Crystal & Symmetry & Case & Functional & Remark & Result \\
\hline
cubic IrAl & Pm3̄m, cubic & Au diffusion via vacancies, substitutional on the Al site, paired with V_Al & PBEsol on r²SCAN geometries & not checked against measurements; activation energies built on it missed their lab check & barrier to long-range 3D migration 2.50 eV; highest saddle-point energy for solute jumps, relative to the most stable solute–vacancy pair 2.50 eV \\
wurtzite BeO & P6₃mc, hexagonal & Ca diffusing interstitially, path: the lowest for long-range travel within one plane, charge +2 & GGA-PBEsol & depends on the cell's size; not checked against measurements & diffusion barrier 1.81 eV; volume of migration, defined as +∂Em/∂p 0.0 Å^3; ∂Em/∂ε_biax in the (001) plane, tensile strain positive 203 meV/%; minimum strain derivative of the migration barrier over orientations, uniaxial stress along [100] (tensile strain positive) 65 meV/%; (∂Em/∂ε)_max over orientations, uniaxial stress along [100], tension positive 81 meV/% \\
hexagonal Hf & P6₃/mmc, hexagonal & Ir diffusion via vacancies, substitutional on the Hf site, paired with V_Hf & RPBE on r²SCAN geometries & not checked against measurements & migration energy in the (001) plane 0.87 eV; upper bound on the migration barrier for three-dimensional diffusion 1.06 eV; highest saddle-point energy for solute jumps, relative to the most stable solute–vacancy pair 0.87 eV; solute–vacancy binding enthalpy at 0 K (positive when the pair is bound) 0.18 eV \\
trigonal Ta₂C & P3̄m1, trigonal & Be diffusion via vacancies, substitutional on the Ta site, paired with V_Ta & RPBE on r²SCAN geometries & not checked against measurements; activation energies built on it missed their lab check & migration energy in the (001) plane 3.24 eV; upper bound on the migration barrier for three-dimensional diffusion 4.98 eV; highest saddle-point energy for solute jumps, relative to the most stable solute–vacancy pair 1.34 eV \\
anatase (TiO₂) & - & Au diffusing interstitially, path: the lowest for long-range travel, charge +1 & r²SCAN & not checked against measurements & diffusion barrier 1.05 eV; volume of migration, defined as +∂Em/∂p 2.9 Å^3; ∂Em/∂ε_biax in the (001) plane, tensile strain positive -73 meV/%; minimum strain derivative of the migration barrier over orientations, uniaxial stress along [100] (tensile strain positive) -168 meV/%; (∂Em/∂ε)_max over orientations, uniaxial stress along [100], tension positive 109 meV/% \\
Ni2Al3 & P-3m1 & Bi migration by the vacancy mechanism, starting from Bi on Ni's site and a vacancy of Ni, whose lowest pair has Bi moved to Al's site & RPBE on r²SCAN geometries & not checked against measurements; an upper bound; activation energies built on it missed their lab check & migration energy in the (001) plane 2.92 eV; upper bound on the migration barrier for three-dimensional diffusion 3.38 eV; highest saddle-point energy for solute jumps, relative to the most stable solute–vacancy pair 2.71 eV \\
cubic OsAl & Pm3̄m, cubic & Co diffusion via vacancies, substitutional on the Os site, paired with V_Os & optB86b-vdW on r²SCAN geometries & not checked against measurements; an upper bound; activation energies built on it missed their lab check & barrier to long-range 3D migration 2.84 eV; highest saddle-point energy for solute jumps, relative to the most stable solute–vacancy pair 2.82 eV \\
tetragonal MoSi₂ & I4/mmm, tetragonal & Fe diffusion via vacancies, substitutional on the Mo site, paired with V_Mo & PBEsol on r²SCAN geometries & not checked against measurements; an upper bound; activation energies built on it missed their lab check & migration energy in the (001) plane 6.07 eV; upper bound on the migration barrier for three-dimensional diffusion 7.16 eV; highest saddle-point energy for solute jumps, relative to the most stable solute–vacancy pair 4.30 eV \\
diffusion of the pair of substitutional S and a vacancy on Ni sites along the coincidence interface of NiAl(110) with Ta-terminated WC-type TaN(0001) & - & matched at 13:20 surface cells, rotated by 16.1°, TaN strained by 1.5% and -0.6% & GGA-PBEsol & the same calculation in r2SCAN missed its lab check; an idealized interface; a path might leave an antisite behind; a lower path may exist & migration barrier along [001] 3.75 eV; migration barrier along [11̄0] 3.75 eV; minimum migration barrier over directions, relative to the bulk value 1.06 eV; migration barrier in the easiest direction minus the bulk's, plus the segregation energy -1.36 eV \\
diffusion of the interstitial H along the coincidence interface of RuAl(110) with N-terminated TiN(111) & - & 13:21 heterointerface supercell, azimuthal angle 11.3°, misfit strain of 1.7% and -1.2% accommodated in TiN & RPBE & the same calculation in r2SCAN missed its lab check; an idealized interface & migration barrier along [001] 0.48 eV; migration barrier along [11̄0] 0.48 eV; minimum migration barrier over directions, relative to the bulk value 0.29 eV; migration barrier in the easiest direction minus the bulk's, plus the segregation energy 0.04 eV \\
tetragonal TiAl₃ & I4/mmm, tetragonal & Cr diffusion via vacancies, starting from an Cr_Al–V_Al pair, whose minimum-energy arrangement puts Cr on the Ti sublattice & r²SCAN & not checked against measurements; an upper bound; activation energies built on it missed their lab check & migration energy in the (001) plane 1.21 eV; upper bound on the migration barrier for three-dimensional diffusion 1.64 eV; highest saddle-point energy for solute jumps, relative to the most stable solute–vacancy pair 0.92 eV \\
orthorhombic ZrSi₂ & Cmcm, orthorhombic & Re diffusing interstitially, lattice parameters ordered b > a > c & optB86b-vdW on r²SCAN geometries & not checked against measurements & migration energy in the (010) plane 3.59 eV; upper bound on the migration barrier for three-dimensional diffusion 6.09 eV; formation energy of the highest transition state for Re migration, referenced to bulk Re 4.39 eV \\
hexagonal Ta₅N₆ & P6₃/mcm, hexagonal & Fe diffusing interstitially & RPBE on r²SCAN geometries & not checked against measurements; a lower path may be missing; may be a little too low, as the path may rely on the cell's periodic images & migration energy in the (001) plane 3.24 eV; upper bound on the migration barrier for three-dimensional diffusion 5.68 eV; formation energy of the highest transition state for Fe migration, referenced to bulk Fe 5.96 eV \\
cubic NbC & Fm3̄m, cubic & Ag diffusion via vacancies, substitutional on the C site, paired with V_C & optB86b-vdW on r²SCAN geometries & not checked against measurements; activation energies built on it missed their lab check & barrier to long-range 3D migration 3.10 eV; highest saddle-point energy for solute jumps, relative to the most stable solute–vacancy pair 2.96 eV \\
3C-GaP & - & Ru diffusing interstitially, path: the lowest for long-range travel, charge 0 & GGA-PBEsol & not checked against measurements & diffusion barrier 0.80 eV; volume of migration, defined as +∂Em/∂p 8.8 Å^3; biaxial strain sensitivity of the activation energy for migration, (001) plane, tension positive, signed minimum over orientations -56 meV/%; rate of change of the diffusion barrier with equibiaxial tensile strain in the (001) plane, highest value over orientations -50 meV/%; minimum strain derivative of the migration barrier over orientations, uniaxial stress along [110] (tensile strain positive) -36 meV/%; (∂Em/∂ε)_max over orientations, uniaxial stress along [110], tension positive -13 meV/% \\
hexagonal Zr & P6₃/mmc, hexagonal & Be diffusing interstitially & r²SCAN & not checked against measurements; activation energies built on it missed their lab check & barrier to long-range 3D migration 0.71 eV \\